First-principles data

When the Sb_{C} defect (site 2 of 2) in C3 Ge1 O8 (C2) (on 1 of 6 sublattice sites) is calculated with DFT-PBEsol, the net spin moment of the cell is 1 μB and the largest spin moment on one atom is 0.218 μB.
We ran DFT-PBE on the Br_{S} defect (site 5 of 7) in ordered MoS1.75Se0.25 (P3m1) (dopant: Br, 3.57%) (remark: doubtful) and found that its net spin moment of the cell is 0.161 μB and its largest spin moment on one atom is 0.040 μB.
When the Pb_{Ga} defect in ordered In0.5Ga0.5Se (R3m) ((0001) biaxial strain ε∥ = +2% (ordered-cell indexing), 14.3% Pb) is calculated with PBE+D3(BJ) (remark: doubtful), the net spin moment of the cell is 0.450 μB and the largest spin moment on one atom is 0.044 μB.
When the neutral Vac_{Ga} defect in Al1 Ga1 In1 P3 (Cm) (36-site supercell) is calculated with DFT-PBE (remark: doubtful: the moment doesn't fit the electron count, so bands are partly filled on this k-mesh), the net spin moment of the cell is 1.332 μB and the largest spin moment on one atom is 0.211 μB.
We ran PBE+D3(BJ) on the Au_{Cu} defect in tolbachite (copper(II) chloride) (dopant: Au, 16.7%) (remark: doubtful: the k-mesh, or the interpolation on it, may be too coarse) and found that its net spin moment of the cell is 4 μB.
When a neutral Si vacancy in Ge3Si3N8 (R3) (28-atom cell) is calculated with DFT (LDA), the net spin moment of the cell is 3.999 μB and the largest spin moment on one atom is 0.474 μB.
We ran DFT-PBE on Cu substituting for Zn in ZnSiN2 (P3m1) (1 in 9) (remark: doubtful) and found that its net spin moment of the cell is 0.997 μB.
When the P_{S} defect in a sheet of InS (indium monosulfide) (dopant: P, 5.56%) is calculated with DFT (r2SCAN), the net spin moment of the cell is 1 μB and the largest spin moment on one atom is 0.269 μB.
We ran DFT-PBE on Ti substituting for Tl in Tl3AsSe3 (R3m) (1 in 12) (remark: doubtful: the moment doesn't fit the electron count, so bands are partly filled on this k-mesh) and found that its net spin moment of the cell is 0.750 μB and its largest spin moment on one atom is 0.288 μB.
When the neutral Vac_{Al} defect in Al2 O5 Si1 (Cmcm) (48-site supercell) is calculated with DFT (LDA), the net spin moment of the cell is 0.928 μB and the largest spin moment on one atom is 0.626 μB.
We ran DFT-PBEsol on the neutral Vac_{Mg} defect (7-fold site) in As4 Mg4 Rb1 Sc1 (P2/m) (30-site supercell) (remark: doubtful) and found that its net spin moment of the cell is 0.435 μB and its largest spin moment on one atom is 0.075 μB.
We ran DFT (LDA) on the neutral Vac_{Lu} defect (site 2 of 2) in Lu2O3 (lutetium oxide) (Ia-3) (40-site supercell) and found that its net spin moment of the cell is 2.995 μB and its largest spin moment on one atom is 0.191 μB.
We ran revPBE+D3(BJ) on the O_{N} defect (site 3 of 8) in ordered Si2.5Ge0.5N4 (Pm) (on 1 of 16 sublattice sites) and found that its net spin moment of the cell is 1 μB and its largest spin moment on one atom is 0.683 μB.
We ran DFT-PBE on the Ba_{Rb} defect (site 1 of 2) in Ca1 Cl6 Rb2 Sn1 (R3) (on 1 of 6 sublattice sites) and found that its net spin moment of the cell is 1 μB and its largest spin moment on one atom is 0.356 μB.
We ran DFT-PBEsol on the neutral Se_{Sb} defect (next to 1 Se and 5 Te) in a sheet of Bi1 Sb3 Se3 Te3 (20-site supercell) (remark: doubtful) and found that its net spin moment of the cell is 0.333 μB and its largest spin moment on one atom is 0.073 μB.
We ran DFT (r2SCAN) on the neutral Sb_{Te} defect (site 2 of 2) in a sheet of Ga1 Sb3 Se4 Te2 (20-site supercell) (remark: doubtful: the moment doesn't fit the electron count, so bands are partly filled on this k-mesh) and found that its net spin moment of the cell is 0.556 μB and its largest spin moment on one atom is 0.126 μB.
When the O_{Cl} defect in Cl1 P1 Zr1 (P3m1) (biaxial ε∥ = +2.4% on (0001), doping level 1/9) is calculated with PBE+D3(BJ) (remark: doubtful), the net spin moment of the cell is 0.991 μB.
When the In_{Zn} defect (site 2 of 2) in 4H-zinc sulfide (dopant: In, 6.25%) is calculated with DFT-PBEsol (remark: doubtful: the moment doesn't fit the electron count, so bands are partly filled on this k-mesh), the net spin moment of the cell is 0.666 μB and the largest spin moment on one atom is 0.114 μB.
We ran DFT-PBEsol on the Fe_{Zn} defect (next to 3 S and 1 Se) in ordered ZnSe0.5S0.5 (P3m1) (on 1 of 16 sublattice sites) and found that its net spin moment of the cell is 4 μB and its largest spin moment on one atom is 3.106 μB.
We ran DFT (LDA) on the Sn_{As} defect in As1 Mg3 Sb1 (Pm) (on 1 of 6 sublattice sites) (remark: doubtful) and found that its net spin moment of the cell is 0.228 μB and its largest spin moment on one atom is 0.081 μB.
We ran DFT-PBEsol on a neutral Ca vacancy in SrCaF4 (P4/mmm) (48-atom cell) and found that its net spin moment of the cell is 2 μB and its largest spin moment on one atom is 0.146 μB.
We ran DFT-PBEsol on the neutral W_{Co} defect in Co4 Nb1 W1 (F-43m) (24-site supercell) (remark: doubtful) and found that its net spin moment of the cell is 0.026 μB and its spin polarisation near the Fermi level is -3.64 %.
We ran r²SCAN+D3(BJ)-ATM on the Cd_{In} defect in In1 O7 Sc1 Si2 (C2) (on 1 of 4 sublattice sites) and found that its net spin moment of the cell is 1 μB and its largest spin moment on one atom is 0.141 μB.
When a neutral Sr vacancy in SrFe2HfO6 (R3) (40-atom cell) is calculated with DFT-PBE, the net spin moment of the cell is 2.001 μB and the largest spin moment on one atom is 3.738 μB.
When the neutral Vac_{Sn} defect (site 1 of 3) in ordered Sn0.375Ge0.625 (P3m1) (32-site supercell) is calculated with optB86b-vdW (remark: doubtful), the net spin moment of the cell is 0.307 μB and the largest spin moment on one atom is 0.029 μB.
When the neutral Vac_{Ca} defect in zircon-type calcium chromate (36-site supercell) is calculated with DFT-PBE, the net spin moment of the cell is 2 μB and the largest spin moment on one atom is 0.142 μB.
When the Sn_{As} defect in ordered K1.5Li1.5P0.5As0.5 (R3m) (on 1 of 4 sublattice sites) is calculated with DFT (r2SCAN), the net spin moment of the cell is 1 μB and the largest spin moment on one atom is 0.385 μB.
When the neutral Vac_{S} defect in B1 barium sulfide (32-site supercell) is calculated with DFT-PBEsol (remark: doubtful: the moment doesn't fit the electron count, so bands are partly filled on this k-mesh), the net spin moment of the cell is 0.750 μB and the largest spin moment on one atom is 0.015 μB.
When the Al_{Si} defect (site 1 of 5) in C6 Si5 Sn1 (P3m1) (on 1 of 15 sublattice sites) is calculated with DFT-PBEsol (remark: doubtful), the net spin moment of the cell is 0.003 μB and the largest spin moment on one atom is 0.001 μB.
We ran PBE+D3 on the neutral Vac_{As} defect (site 4 of 6) in Al1 As6 B5 (Pm) (24-site supercell) (remark: doubtful: the moment doesn't fit the electron count, so bands are partly filled on this k-mesh) and found that its net spin moment of the cell is 0.548 μB and its largest spin moment on one atom is 0.113 μB.
When the neutral W_{Mg} defect in tetragonal strontium magnesium tungstate (40-site supercell) is calculated with DFT (LDA) (remark: doubtful: the moment doesn't fit the electron count, so bands are partly filled on this k-mesh), the net spin moment of the cell is 1.233 μB and the largest spin moment on one atom is 0.303 μB.
When the Cl_{O} defect (site 3 of 8) in Hf2 O8 Ti1 V1 (Pm) (on 1 of 16 sublattice sites) is calculated with DFT-PBE, the net spin moment of the cell is 3 μB and the largest spin moment on one atom is 1.605 μB.